compound, symmetry, functional, result
AgBi5Se8, F-43m, r2SCAN+rVV10, mean Bader basin volume (Ag) 25.9 Å³; mean Bader basin volume (Bi) 25.3 Å³; mean Bader basin volume (Se) 35.3 Å³
Tl2Pb3Br8, C2/m, r2SCAN+rVV10, mean Bader basin volume (Tl) 33.6 Å³; mean Bader basin volume (Pb) 25.3 Å³; mean Bader basin volume (Br) 41.0 Å³
Mn(CO3)2, P21/c, r2SCAN+U, mean Bader basin volume (Mn) 6.7 Å³; mean Bader basin volume (C) 2.9 Å³; mean Bader basin volume (O) 13.0 Å³
C10H8Cl2N2OSV, P-1, r2SCAN+rVV10, mean Bader basin volume (Cl) 31.9 Å³
CaAg3In2, P63/mmc, r2SCAN, mean Bader basin volume (Ca) 14.2 Å³; mean Bader basin volume (Ag) 23.1 Å³; mean Bader basin volume (In) 23.4 Å³
Ta3W, Cmcm, r2SCAN, mean Bader basin volume (Ta) 16.5 Å³; mean Bader basin volume (W) 20.1 Å³
Sc2ZrZn2, P4/mbm, r2SCAN, mean Bader basin volume (Sc) 12.5 Å³; mean Bader basin volume (Zr) 24.4 Å³; mean Bader basin volume (Zn) 25.1 Å³
La8CoNiRu2, P2/m, r2SCAN, mean Bader basin volume (La) 31.3 Å³; mean Bader basin volume (Co) 29.1 Å³; mean Bader basin volume (Ni) 30.7 Å³; mean Bader basin volume (Ru) 34.4 Å³